First-principles data

trigonal Cd2Mg2SeTe3 [P3m1, No. 156] (+1.5% shear deformation between [1-100] and [11-20]) was studied in r2SCAN meta-GGA, where its mean distance to the nearest neighbour equals 2.745 Å, its shortest distance from Se to its first shell of neighbours equals 2.660 Å and its longest distance from Se to its first shell of neighbours equals 2.689 Å.